FeNb3Se8 (space group P-3m1)
functional: r2SCAN+rVV10
calculated density: 6.04 g/cm^3
energy of cohesion: 4.68 eV/atom
total DOS at the Fermi energy: 0.464 per eV per atom